cubic Li2SrSn in Fm-3m; DFT-HSE06; calculated band gap: 0.00 eV
Zr2Mn3P in P63/mmc; DFT-r2SCAN; calculated band gap: 0.00 eV
Tl2Cu2SnS4 in C222; HSEsol; calculated band gap: 0.75 eV [measured: Tl2Cu2SnS4 (orthorhombic): band gap 1.4 eV]
GeAsSe in Pnna; DFT-HSE06; calculated band gap: 2.27 eV
triclinic Li2NiF4 in P1; DFT-HSE06; calculated band gap: 5.84 eV
cubic MnRh4Ga3 in Im-3m; DFT-PBE; calculated band gap: 0.00 eV
ilmenite NaBiO3; DFT-HSE06; calculated band gap: 2.68 eV [measured: band gap 2.53 eV]
chalcopyrite ZnGeAs2; rev-vdW-DF2; calculated band gap: 0.00 eV [measured: band gap 1.15 eV (chalcopyrite, 300 K)]
monoclinic Rb3TlY2O6 in C2/m; DFT-HSE06; calculated band gap: 3.32 eV
tetragonal LiCoF4 in I41md; DFT-r2SCAN; calculated band gap: 0.99 eV
NaGeIO6 in P312; DFT-HSE06; calculated band gap: 4.54 eV
trigonal CaCN2 in P3121; DFT-r2SCAN; calculated band gap: 4.21 eV
orthorhombic Co3Ni2Rh in Amm2; r²SCAN+rVV10; calculated band gap: 0.00 eV
rhombohedral ThPt5Sn in R-3; DFT-PBEsol; calculated band gap: 0.00 eV
TlBiF4 in P4/mmm; DD-r²SCANH with spin-orbit coupling; calculated band gap: 5.39 eV
hexagonal HeHg3 in P63/mmc; HSE06+D3; calculated band gap: 0.00 eV
hexagonal BaAg2 in P6/mmm; DFT-r2SCAN; calculated band gap: 0.00 eV
rhombohedral Zn2GaHf2N5 in R3m; DFT-r2SCAN; calculated band gap: 2.48 eV
hexagonal Cs2Te in P63/mmc; DFT-HSE06; calculated band gap: 2.45 eV [measured: Cs2Te (Pnma): band gap 3.3 eV]
tetragonal MgCdBe2Te4 in I-42m; DFT-HSE06; calculated band gap: 2.85 eV
Na3OsO4(OH)2 in P21/m; DFT-HSE06; calculated band gap: 2.19 eV
trigonal Li3TlHg2Te4 in P-3m1; DFT-HSE06; calculated band gap: 0.59 eV
cubic LiCdSb in F-43m; DFT-HSE06; calculated band gap: 0.98 eV
tetragonal CeEuN2 in P4/mmm; DFT-r2SCAN; calculated band gap: 0.00 eV